Computed values

- tungsten mononitride (WN) (P6_3mc): PET-OMat-S (machine-learned potential) structural energy difference relative to the Cm form 250.5 meV atom⁻¹
- Cu3CdZn2S6 (copper cadmium zinc sulfide) (P3m1): DFT (LDA) N(E) within ~0.4 eV of E_F 0.531 states/eV per atom